Computed values

r²SCAN+rVV10 predicts that the (301) surface of HgB4As4S (I-4) (remark: may be polar) has a γ_surf of 0.74 J m-2.
r²SCAN+rVV10 gives Ag4Bi7As8 (No. 11) a mean atomic volume of 25.2 A^3/atom.
r²SCAN predicts that Ga4As2O9 (No. 10) has a computed bandgap of 3.42 eV.
r²SCAN gives AlSi2B4O5N4(OH) (P-1) a bulk modulus B0 of 73 GPa.